## amorphous indium gallium zinc oxide with an atomic ratio of In:Ga:Zn = 5:1:3, Zn atom (bonded to 4 O; 3.90 Å from the defect) at an O vacancy with one H 3.0 Å away (charge -1; as H on metal; the missing O was bonded to 1 Ga and 2 Zn; the metals nearest to the vacant site are Ga at 1.6 Å, Zn at 1.7 Å, Zn at 2.0 Å, Zn at 3.0 Å and Zn at 3.2 Å)
DFT-r2SCAN results
remark: such values missed their lab check; a learned potential made the glass; it may ionize in a larger cell; metals trap two of the electrons, and in HSE06 such forms are almost never as stable as charge +1
zinc-67 quadrupolar coupling C_Q: 22.7 MHz
asymmetry parameter η of the electric field gradient tensor: 0.64

## amorphous indium gallium zinc oxide with an atomic ratio of In:Ga:Zn = 2:1:1, Zn atom (bonded to 4 O at 1.97 to 2.03 Å), melt-quench model no. 8, without defects
r2SCAN with semicore states results
remark: such values missed their lab check; a learned potential made the glass
zinc-67 quadrupolar coupling C_Q: 24.7 MHz

## amorphous In-Zn oxide (In:Zn = 1:3), Zn atom (bonded to 4 O; 3.63 Å from the defect) at an O vacancy (charge +2; the missing O was bonded to 1 In and 2 Zn; nearest metals Zn at 2.2 Å, In at 2.2 Å, Zn at 2.2 Å, Zn at 2.5 Å and Zn at 2.8 Å)
DFT-r2SCAN results
remark: such values missed their lab check; a learned potential made the glass; the sign means little, as η is near 1
zinc-67 quadrupolar coupling C_Q: 16.0 MHz
asymmetry parameter η of the electric field gradient tensor: 0.99

## a-Ga-Zn-O (cation ratio Ga:Zn = 2:1), Zn atom (bonded to 4 O; 3.54 Å from the defect) at interstitial H (charge +1; as a hydroxyl; nearest metals Zn at 2.3 Å, Ga at 2.4 Å, Ga at 2.9 Å, Zn at 3.0 Å and Ga at 3.1 Å)
LAK on r2SCAN geometries results
remark: such values missed their lab check; a learned potential made the glass; includes a lasting rearrangement of the glass
zinc-67 quadrupolar coupling C_Q: 39.1 MHz

## amorphous Ga-Zn oxide (Ga:Zn = 1:1), Zn atom (bonded to 4 O; 2.72 Å from the defect) at interstitial H (charge -1; as a hydroxyl; nearest metals Zn at 2.6 Å, Ga at 2.6 Å, Zn at 2.7 Å, Zn at 2.8 Å and Ga at 2.9 Å)
LAK on r2SCAN geometries results
remark: such values missed their lab check; a learned potential made the glass; metals trap two of the electrons; the sign means little, as η is near 1
zinc-67 quadrupolar coupling C_Q: 21.7 MHz

## amorphous indium gallium zinc oxide with an atomic ratio of In:Ga:Zn = 1:4:1, Zn atom (bonded to 4 O; 2.09 Å from the defect) at an O vacancy (charge +2; the missing O was bonded to 2 Ga and 1 Zn; nearest metals Ga at 1.9 Å, Zn at 2.1 Å, Ga at 2.6 Å, Ga at 3.4 Å and Ga at 3.4 Å)
DFT-r2SCAN results
remark: such values missed their lab check; a learned potential made the glass; includes a lasting rearrangement of the glass
zinc-67 quadrupolar coupling C_Q: -25.6 MHz
asymmetry parameter η of the electric field gradient tensor: 0.68

## a-Ga-Zn-O (cation ratio Ga:Zn = 1:5), Zn atom (bonded to 5 O at 1.93 to 2.49 Å), melt-quench model no. 7, without defects
LAK on r2SCAN geometries results
remark: such values missed their lab check; a learned potential made the glass
zinc-67 quadrupolar coupling C_Q: -29.6 MHz

## amorphous indium gallium zinc oxide with an atomic ratio of In:Ga:Zn = 1:1:4, Zn atom (bonded to 4 O; 3.85 Å from the defect) at interstitial H (charge -1; as a hydroxyl; nearest metals Zn at 2.5 Å, Zn at 2.5 Å, Zn at 2.5 Å, Zn at 2.8 Å and Ga at 3.2 Å)
LAK on r2SCAN geometries results
remark: such values missed their lab check; a learned potential made the glass; it may ionize in a larger cell; metals trap two of the electrons, and in HSE06 such forms are almost never as stable as charge +1
zinc-67 quadrupolar coupling C_Q: 21.1 MHz

## amorphous In-Ga-Zn oxide (In:Ga:Zn = 2:1:3), Zn atom (bonded to 4 O and 1 H; to 5 O without the defect; 2.17 Å from the defect) at an O vacancy holding one H (charge -1; as H on metal; the missing O was bonded to 1 In and 2 Zn; nearest metals Zn at 1.2 Å, In at 1.8 Å, Zn at 2.0 Å, Zn at 3.2 Å and Zn at 3.3 Å)
HSE06 on r2SCAN geometries results
remark: such values missed their lab check; a learned potential made the glass; it may ionize in a larger cell; metals trap two of the electrons, and in HSE06 such forms are almost never as stable as charge +1
zinc-67 quadrupolar coupling C_Q: 11.1 MHz

## amorphous indium gallium zinc oxide with an atomic ratio of In:Ga:Zn = 5:1:6, Zn atom (bonded to 4 O; 2.35 Å from the defect) at interstitial H (charge -1; as H on metal; nearest metals Zn at 1.6 Å, In at 2.0 Å, Zn at 2.4 Å, Zn at 2.6 Å and Zn at 3.2 Å)
LAK on r2SCAN geometries results
remark: such values missed their lab check; a learned potential made the glass; usually not the lowest form at this charge; includes a lasting rearrangement of the glass
zinc-67 quadrupolar coupling C_Q: -19.2 MHz

## amorphous indium gallium zinc oxide with an atomic ratio of In:Ga:Zn = 1:1:2, Zn atom (bonded to 4 O; 3.25 Å from the defect) at interstitial H (charge -1; as a hydroxyl; nearest metals Ga at 2.3 Å, Ga at 2.4 Å, In at 2.8 Å, In at 2.8 Å and Zn at 2.9 Å)
HSE06 on r2SCAN geometries results
remark: such values missed their lab check; a learned potential made the glass; it may ionize in a larger cell; metals trap two of the electrons, and in HSE06 such forms are almost never as stable as charge +1; includes a lasting rearrangement of the glass
zinc-67 quadrupolar coupling C_Q: 12.0 MHz

## a-In-Zn-O (cation ratio In:Zn = 1:2), Zn atom (bonded to 5 O; 2.81 Å from the defect) at interstitial H (charge -1; as H on metal; nearest metals In at 1.9 Å, In at 2.0 Å, Zn at 2.8 Å, In at 2.9 Å and Zn at 3.1 Å)
DFT-r2SCAN results
remark: such values missed their lab check; a learned potential made the glass; usually not the lowest form at this charge
zinc-67 quadrupolar coupling C_Q: 16.0 MHz
asymmetry parameter η of the electric field gradient tensor: 0.49

## amorphous InGaZnO4 generated with a cooling rate of 3 K/ps, Zn atom (neighbours O at 1.99, 2.00 and 2.13 Å; H at 1.65 Å; nearest metal Zn at 2.64 Å; 1.65 Å from the defect) at an O vacancy holding one H (charge -1; as H on metal; the missing O was bonded to 2 Ga and 2 Zn; nearest metals Ga at 1.6 Å, Zn at 1.7 Å, Zn at 2.0 Å, Ga at 2.5 Å and Zn at 3.4 Å)
LAK on r2SCAN geometries results
remark: such values missed their lab check; a learned potential made the glass; it may ionize in a larger cell; metals trap two of the electrons, and in HSE06 such forms are almost never as stable as charge +1
zinc-67 quadrupolar coupling C_Q: 14.9 MHz
asymmetry parameter η of the electric field gradient tensor: 0.56

## amorphous indium gallium zinc oxide with an atomic ratio of In:Ga:Zn = 2:1:2, Zn atom (bonded to 4 O; 3.02 Å from the defect) at interstitial H (charge -1; as a hydroxyl; nearest metals Zn at 2.4 Å, In at 2.5 Å, Zn at 2.6 Å, Zn at 3.0 Å and In at 3.0 Å)
LAK on r2SCAN geometries results
remark: such values missed their lab check; a learned potential made the glass; it may ionize in a larger cell; metals trap two of the electrons, and in HSE06 such forms are almost never as stable as charge +1; includes a lasting rearrangement of the glass; the sign means little, as η is near 1
zinc-67 quadrupolar coupling C_Q: 17.6 MHz

## a-In-Zn-O (cation ratio In:Zn = 1:5), Zn atom (bonded to 4 O at 1.93 to 2.09 Å), melt-quench model no. 4, without defects
LAK on r2SCAN geometries results
remark: such values missed their lab check; a learned potential made the glass
zinc-67 quadrupolar coupling C_Q: -25.5 MHz

## amorphous indium gallium zinc oxide with an atomic ratio of In:Ga:Zn = 4:1:1, Zn atom (bonded to 4 O; 4.00 Å from the defect) at an O vacancy (charge 0; the missing O was bonded to 4 In; nearest metals In at 1.8 Å, In at 2.1 Å, In at 2.2 Å, In at 2.8 Å and In at 3.5 Å)
HSE06 on r2SCAN geometries results
remark: such values missed their lab check; a learned potential made the glass; includes a lasting rearrangement of the glass
zinc-67 quadrupolar coupling C_Q: -22.8 MHz

## a-Ga-Zn-O (cation ratio Ga:Zn = 5:1), Zn atom (bonded to 4 O; 3.86 Å from the defect) at an O vacancy holding two H (charge 0; as two H on metals; the missing O was bonded to 3 Ga; nearest metals Ga at 1.9 Å, Ga at 2.1 Å, Ga at 2.6 Å, Ga at 3.0 Å and Ga at 3.4 Å)
LAK on r2SCAN geometries results
remark: such values missed their lab check; a learned potential made the glass; the sign means little, as η is near 1
zinc-67 quadrupolar coupling C_Q: -20.8 MHz

## amorphous In-Zn oxide (In:Zn = 2:1), Zn atom (bonded to 4 O; to 5 O without the defect; 2.68 Å from the defect) at an O vacancy holding one H (charge +1; as H on metal; the missing O was bonded to 3 In and 1 Zn; nearest metals In at 1.9 Å, In at 2.3 Å, In at 2.3 Å, Zn at 2.7 Å and In at 3.3 Å)
HSE06 on r2SCAN geometries results
remark: such values missed their lab check; a learned potential made the glass
zinc-67 quadrupolar coupling C_Q: 30.5 MHz

## a-Ga-Zn-O (cation ratio Ga:Zn = 1:2), Zn atom (bonded to 3 O and 1 H; to 4 O without the defect; 1.91 Å from the defect) at an O vacancy holding one H (charge +1; as H on metal; the missing O was bonded to 2 Ga and 1 Zn; nearest metals Ga at 2.1 Å, Zn at 2.3 Å, Ga at 2.4 Å, Ga at 3.0 Å and Zn at 3.2 Å)
DFT-r2SCAN results
remark: such values missed their lab check; a learned potential made the glass; includes a lasting rearrangement of the glass; the sign means little, as η is near 1
zinc-67 quadrupolar coupling C_Q: -34.2 MHz
asymmetry parameter η of the electric field gradient tensor: 0.93

## a-In-Zn-O (cation ratio In:Zn = 1:1), Zn atom (bonded to 4 O at 1.93 to 2.08 Å), melt-quench model no. 6, without defects
r2SCAN with semicore states results
remark: such values missed their lab check; a learned potential made the glass
zinc-67 quadrupolar coupling C_Q: -20.9 MHz

## amorphous indium gallium zinc oxide with an atomic ratio of In:Ga:Zn = 1:3:6, Zn atom (with a share of the trapped electrons; neighbours O at 1.96, 2.00 and 2.17 Å; nearest metal Zn at 2.57 Å; 1.63 Å from the defect) at an O vacancy (charge 0; the missing O was bonded to 4 Zn; nearest metals Zn at 1.6 Å, Zn at 1.8 Å, Zn at 1.9 Å, Zn at 2.6 Å and Ga at 3.5 Å)
HSE06 on r2SCAN geometries results
remark: such values missed their lab check; a learned potential made the glass
zinc-67 quadrupolar coupling C_Q: 20.6 MHz
asymmetry parameter η of the electric field gradient tensor: 0.89

## amorphous indium gallium zinc oxide with an atomic ratio of In:Ga:Zn = 1:2:1, Zn atom (bonded to 3 O; to 4 O without the defect; 2.60 Å from the defect) at interstitial H (charge -1; as H on metal; nearest metals Ga at 1.6 Å, Zn at 2.2 Å, Zn at 2.6 Å, Ga at 3.1 Å and Ga at 3.2 Å)
HSE06 on r2SCAN geometries results
remark: such values missed their lab check; a learned potential made the glass; usually not the lowest form at this charge; includes a lasting rearrangement of the glass
zinc-67 quadrupolar coupling C_Q: 46.0 MHz

## amorphous indium gallium zinc oxide with an atomic ratio of In:Ga:Zn = 2:3:1, Zn atom (bonded to 4 O; 2.94 Å from the defect) at an O vacancy (charge 0; the missing O was bonded to 1 In and 2 Ga; nearest metals Ga at 1.6 Å, In at 1.7 Å, Ga at 2.2 Å, Zn at 2.9 Å and In at 3.1 Å)
HSE06 on r2SCAN geometries results
remark: such values missed their lab check; a learned potential made the glass
zinc-67 quadrupolar coupling C_Q: 20.8 MHz

## amorphous In-Ga-Zn oxide (In:Ga:Zn = 4:2:3), Zn atom (bonded to 5 O; to 4 O without the defect; 2.70 Å from the defect) at interstitial H (charge -1; as H on metal; nearest metals Zn at 1.6 Å, In at 2.0 Å, Zn at 2.7 Å, Zn at 2.8 Å and Zn at 3.1 Å)
DFT-r2SCAN results
remark: such values missed their lab check; a learned potential made the glass; usually not the lowest form at this charge; includes a lasting rearrangement of the glass
zinc-67 quadrupolar coupling C_Q: 19.6 MHz
asymmetry parameter η of the electric field gradient tensor: 0.89

## amorphous indium gallium zinc oxide with an atomic ratio of In:Ga:Zn = 3:2:1, Zn atom (bonded to 4 O; 2.69 Å from the defect) at an O vacancy (charge +2; the missing O was bonded to 1 In, 1 Ga and 1 Zn; nearest metals In at 2.2 Å, Ga at 2.5 Å, Zn at 2.7 Å, Zn at 2.7 Å and In at 3.5 Å)
HSE06 on r2SCAN geometries results
remark: such values missed their lab check; a learned potential made the glass
zinc-67 quadrupolar coupling C_Q: -18.7 MHz